* BaH4O2I2 [C2/c]: DD-r²SCANH theoretical maximum gap around the Fermi energy 6.108 eV, theoretical occupied-unoccupied gap 6.108 eV
* In3P2As [Pmm2]: r2SCAN meta-GGA theoretical maximum gap around the Fermi energy 0.665 eV, theoretical occupied-unoccupied gap 0.665 eV